Within rev-vdW-DF2, dissociation of adsorbed SiBrCH₃ into SiCH₃* and Br* on Si-terminated t-WSi₂(112) (tetragonal) (remark: not checked against measurements) is found to have an energy of reaction with all species adsorbed separately of -0.28 eV.

The Ce(Zn) defect in indium gallium zinc oxide (ZnInGaO₄) (R3m) was studied in DFT-r2SCAN, where its number of unpaired spins in charge state +2 equals 0.0 and its number of unpaired spins in charge state +1 equals 1.

Within r2SCAN with HSE06 band edges, interstitial Co in anatase TiO2 (I41/amd) (with the pure elements as reservoirs) (remark: a lower state may be missing; not checked against measurements) is found to have an E_form (E_F at midgap) of -1.77 eV and a lowest-formation-energy charge state at midgap of 3 e.

Within HSE06 on r2SCAN geometries, an O atom (bonded to 1 In, 1 Ga and 1 Zn at 1.80 to 2.02 Å) in amorphous In-Ga-Zn oxide (In:Ga:Zn = 1:3:6) (defect-free, quenched sample 3) (remark: such values missed their lab check; a learned potential made the glass) is found to have a ¹⁷O quadrupole coupling constant (C_Q) of 4.34 MHz.

Within PBEsol on r2SCAN geometries, dissolved Ru in titanium carbide (TiC) (Fm3̄m) (chemical-potential range limited by precipitation of the pure elements or by vacancies forming spontaneously, without other compounds as competing phases) (remark: the same calculation in r2SCAN missed its lab check) is found to have an equilibrium activation energy Q for diffusion via C vacancies in the Ti-rich limit, measured from its lowest-energy site of 5.19 eV and a C-rich equilibrium activation enthalpy of diffusion via V_C, with its most stable site as the zero of energy of 7.19 eV.

Within RPBE//rev-vdW-DF2, the elementary step SiHF₂* + * → SiF₂* + H* on Mo₃Si(110) with Si termination is found to have a reaction barrier measured from the adsorbed reactant of 0.42 eV.

Within LAK + defect scattering theory, Li on W's site in W (Im-3m) (remark: spin-orbit coupling would change it) is found to have a specific residual resistivity (dilute limit) of 15.6 μΩ cm per at.%.

magnesium oxide (MgO) (Fm3̄m) (under (110)[001] shear, all other stress components relaxed) was studied in DFT-r2SCAN (remark: past the first instability in r2SCAN), where its d_min(Mg–O) at peak stress (neighbor pairs of the unstrained lattice) equals 2.03 angstrom and its maximum Mg–O bond length at peak stress (bonds as defined in the unstrained crystal) equals 2.23 angstrom.

A nearest-neighbor Al(Zn)–Li(Zn) pair in zincite (zinc oxide) (charge 0, atom: Li with 4 O at 1.94 to 2.10 Å, part of the defect) was studied in PBEsol ΔSCF on r2SCAN geometries (remark: such values missed their lab check, which had only other elements), where its Li 1s binding energy minus that of lithium substituting for zinc in charge state -1 equals 0.56 eV.

ZnEt2 adsorbed on TiN(111), with a full layer of NH in the places of the next N (molecular adsorption, coverage 0.68 nm⁻²) was studied in r2SCAN+rVV10 (remark: an idealized termination), where its net QTAIM charge of the adsorbate equals -0.01 e and its ΔΦ equals 0.08 eV.

Within r2SCAN+rVV10, the band of the O-H stretch of hydrogen-bonded OH bonded to Si (the lower in wavenumber of 2 such; one mode per cell) at the reacting site before the step O-H* + O-SiCl3* → (O)2SiCl2* + HCl (earlier: SiCl4 binds at O-H and loses Cl as HCl) on a-SiO₂ terminated by OH at an areal density of 4.1 nm⁻² (cell area 1.5 nm²) (remark: one small patch, and a learned potential made the glass) is found to have an avg. bond length (stretching bonds) of 0.976 angstrom, a Cartesian harmonic force constant k coupling the two atoms along their bond of 41.9 eV/Å² and a H···O hydrogen bond distance of 1.69 angstrom.

Within DFT-HSE06, O vacancy decorated with 2 H atoms near the amorphous HfO₂/amorphous InGaZn₄O₇ interface (in the amorphous InGaZn₄O₇, 0.6 Å away from interface 1) (remark: one site in one model; a nearby site is lower; a lower state of another sort isn't counted; includes a wider rearrangement of the stack; a lower structure may be missing; the passivant doesn't stay bonded at the defect; not checked against measurements) is found to have a binding energy, positive = bound, referenced to 2 separate H interstitial atoms 5.8 Å into the amorphous InGaZn₄O₇, at E_F = E_V(a-InGaZn₄O₇) of -0.12 eV and an energy gained by binding 2 separate interstitial H atoms from 5.8 Å into a-InGaZn₄O₇ (positive if bound), E_F at the middle of the a-InGaZn₄O₇ band gap of -0.12 eV.

Within optB86b-vdW on r2SCAN geometries, vacancy-mediated Co diffusion in tantalum carbide (TaC) (Fm3̄m) (substitutional on the Ta site, paired with V_Ta) (remark: not checked against measurements; activation energies built on it missed their lab check) is found to have an activation energy for migration in three dimensions of 4.07 eV and an E_saddle,max (solute hops) − E_min (solute–vacancy pair) of 1.18 eV.

the aqueous ligand substitution [MoO₂(OH)₂(H₂O)] + C₄H₆O₅ → [MoO₂(C₄H₄O₅)(H₂O)₂] + H₂O (ligand, in any protonation state: L-malate) was studied in DLPNO-CCSD(T)/CBS//B3LYP-D4 plus ωB97M-V/SMD solvation with no outer waters (remark: not checked against measurements, and ωB97M-V/SMD's mean absolute error on binding constants is 8.1 log units), where its logarithm of the equilibrium constant (log_10 K) at 25 °C equals 2.9.

A Si dangling bond (backed by three Si, a centre of the Pb family) near the interface of SiO₂ on a Si(001) substrate (model #3) (0.9 Å into the Si from interface 1, total charge 0, reaction: Si• + H2 → Si-H + H) was studied in DFT-r2SCAN (remark: one path at one site in one model; the released atom ends up bonded, not free; the same calculation in HSE06 missed its lab check), where its IS energy referenced to the separated reactants, neutral dangling bond and gas-phase H₂ equals 0.06 eV, its transition-state energy, E_TS, with the bare neutral dangling bond and H₂ in the gas phase as the energy zero equals 1.20 eV, its E_FS − E(DB⁰) − E(H₂, gas) equals 0.54 eV and its reaction energy for infinitely separated reactants and products equals 1.22 eV.

An ordered monolayer of the alkene C8H8 (Si-H* + R-CH=CH2 → Si-CH2CH2R*, R = phenyl) on Si(100)-(2×1), with one H on each dimer atom (3.38 molecules per nm², 2 per cell) was studied in rev-vdW-DF2 (remark: this kind of calculation missed its lab check), where its monolayer thickness d between the uppermost atoms of the uncoated substrate and of the molecules, neglecting H equals 6.7 angstrom.

Within rev-vdW-DF2, a coherent epitaxial Nb layer on clean TaC(100) (remark: the same calculation in r2SCAN+rVV10 missed its lab check on wetting; a stack has a lower form in a 2×2 cell) is found to have an energy change per atom on transferring metal from its unstrained bulk to monolayer 2 of 0.18 eV and an energy change per atom on transferring metal from its unstrained bulk to monolayer 3 of -0.23 eV.

germanium-doped Hf₀.₅Zr₀.₅O₂ in the polar Pca2_1 phase, Ge on 6.25% of cation sites (coherently strained (111) film, +2% biaxial, disorder represented by one Hf₁₅Zr₁₅Ge₂O₆₄ quasirandom cell, single ferroelectric domain, 1-axis long, 3-axis parallel to the fluorite-referenced polarization) was studied in DFT (LDA) (remark: not checked against measurements), where its 31 component of the piezoelectric stress tensor e equals -2.54 C/m², its 32 component of the piezoelectric stress tensor e equals -2.06 C/m², its 15 component of the piezoelectric stress tensor e equals -0.44 C/m² and its 24 component of the piezoelectric stress tensor e equals 0.87 C/m².

O_i in a-In-Ga-Zn-O (In:Ga:Zn = 1:4:1) (charge 0, as a peroxide ion, with O bonded to Ga at 1.85 Å, and O bonded to Ga at 1.87 Å, Ga at 2.26 Å) was studied in DFT-r2SCAN (remark: a learned potential made the glass), where its bond distance R_O–O equals 1.481 angstrom, its harmonic wavenumber of the highest localised defect vibration (host immobilised) equals 900 cm⁻¹ and its average Bader charge of those O atoms equals -0.70 e.

Within r2SCAN+rVV10//rev-vdW-DF2, the conversion of AlBr* + H* to Al* + HBr* over the molybdenum (110) surface (remark: this method puts whole depositions too far uphill) is found to have an energy of reaction with all species adsorbed separately of 2.22 eV.

An O atom (bonded to 2 In and 2 Ga; 2.50 Å from the defect) at interstitial H (charge -1; as H on metal; nearest metals Ga at 1.7 Å, In at 2.3 Å, Ga at 2.5 Å, In at 2.8 Å and In at 3.1 Å) in a-InGaO (In:Ga = 1:5) was studied in DFT-r2SCAN (remark: not checked against measurements; a learned potential made the glass; usually not the lowest form at this charge; without the cell's charged background, about 0.2 eV higher per unit of positive charge; with the core hole its sign may differ), where its initial-state ΔBE(O 1s) vs. the O mean in the defect-free film equals -0.49 eV and its initial-state chemical shift of the O 1s XPS binding energy from the same atom's defect-free value equals -0.05 eV.

A C atom (bonded to 2 O and C) of intact adsorbed acetic acid on hydroxyl-covered monoclinic HfO₂(1̄11) with OH densities of 2.3 nm⁻² (terminal) and 2.3 nm⁻² (bridging) (surface concentration Γ = 0.76 nm⁻²) was studied in r2SCAN ΔSCF on r2SCAN+rVV10 geometries (remark: not checked against measurements; at best metastable, as a reacted form is lower; less sure, as electrons probably drifted into a level that the hole pulls down), where its C 1s CLS vs. the C site with 2 O and one C as bonded neighbors in gas-phase AcOH equals -0.94 eV and its relaxation contribution to the C 1s chemical shift, referenced to carbon bonded to 2 O and one C in the free AcOH molecule equals -1.80 eV.

Within B2GP-PLYP-D3(BJ)//ωB97X-D3(BJ), the gas-phase dissociative ionization e⁻ + CoCp(CO) → Co(CO)⁺ + Cp + 2 e⁻ (remark: not checked against measurements) is found to have a thermochemical threshold E_th(0 K) of 10.73 eV.

gaseous FeI2(CO)2 (name: dicarbonyldiiodoiron) was studied in B2GP-PLYP-D3(BJ)//ωB97X-D3(BJ) (remark: not checked against measurements; spin-contaminated; probably a little low, as the bonds to iodine come out too short), where its VDE of the anion equals 3.16 eV.

Within r2SCAN+rVV10, ZrO₂ with the monoclinic P21/c structure and dual cation substitution by Si (6.25%) and Sn (6.25%) (σ = 0, single SQS configuration, Zr₂₈Si₂Sn₂O₆₄) (remark: the monoclinic phase is strongly distorted; a more distorted form of the stress-free monoclinic phase is lower) is found to have an effective coordination number of O of 3.0 and a mean bond length around O of 2.081 angstrom.

silver in place of an copper atom in amorphous Cu₅₀Zr₅₀ (mean of the per-site values) was studied in PBEsol on r2SCAN geometries (remark: not checked against measurements; a learned potential made the glass; only 1 site gave a value; sites were chosen for an easy hop of the host's atom), where its hopping barrier to a neighbouring vacant Cu site equals 1.54 eV.

Within scalar-relativistic PBE0, the Zn–Tc pair (neutral atoms, isolated) (ΔE = E_pair − ΣE_atom, lowest electronic state identified) (remark: not checked against measurements) is found to have an interaction potential at an internuclear distance of 2.2 Å of 0.068 eV and an interaction potential at an internuclear distance of 2.4 Å of -0.435 eV.

Within r2SCAN+rVV10//rev-vdW-DF2, the reaction 23/2 NiAl(s) + Ni(iPr-dad)2(g) → 5/2 Ni5Al3(s) + 4 AlN(s) + 8 C(s) + 8 CH4(g) (iPr-dad: 1,4-diisopropyl-1,4-diazabutadiene) (remark: this method missed its lab check, putting depositions too far uphill) is found to have an electronic reaction energy ΔE_r of -13.68 eV, a reaction Gibbs energy at 200 °C with all gaseous species at partial pressures of 1 bar of -18.25 eV, a reaction Gibbs energy at 300 °C with all gaseous species at partial pressures of 1 bar of -19.06 eV and a reaction Gibbs energy at 400 °C with all gaseous species at partial pressures of 1 bar of -19.84 eV.

Gd-doped polar orthorhombic HfO₂ (Pca2₁) with Gd on 6.25% of cation sites and charge-compensating vacancies on 1.56% of O sites (coherently strained (001) film, +2% biaxial, disorder represented by one Hf₃₀Gd₂O₆₃ quasirandom cell, single ferroelectric domain, 1-axis long, 3-axis parallel to the fluorite-referenced polarization) was studied in DFT (LDA) (remark: not checked against measurements), where its piezoelectric charge constant d33,f of a clamped film, perpendicular to the film plane equals -5.70 pm/V.

Within ωB97X-D3(BJ), an intermediate of the gas-phase ligand exchange TiI4 + AlH3 → TiHI3 + AlH2I (singlet, with both the old and the new bonds) is found to have an Al-I internuclear distance for the bond formed in going from reactants to products of 2.51 angstrom and a Mayer bond index of the Al-I bond that the reaction creates of 0.90.

Within r2SCAN+rVV10, 2H-WSe2 (P63/mmc) with V on 2% of the W sites (3.2×10²⁰ cm⁻³) (bulk layered crystal, periodic array of neutral dopants, at the undoped r2SCAN+rVV10 lattice, site symmetry -6m2) (remark: not checked against measurements) is found to have a mean V nearest-neighbour bond length of 2.483 angstrom, a V off-center displacement of 0.00 angstrom and a mean radius R_1 of the replaced atom's first coordination shell in the dopant-free host of 2.533 angstrom.

gaseous PtO2 (name: platinum dioxide) was studied in binary-encounter-Bethe (BEB) theory on Hartree-Fock orbitals with an ωB97M-V threshold (remark: not checked against measurements; its ionization threshold is unsure; Hartree-Fock's electronic state may differ from DFT's), where its total electron-impact ionization cross section at 100 eV equals 6.86 Å², its total electron-impact ionization cross section at 200 eV equals 5.97 Å², its total electron-impact ionization cross section at 500 eV equals 3.80 Å² and its total electron-impact ionization cross section at 1000 eV equals 2.38 Å².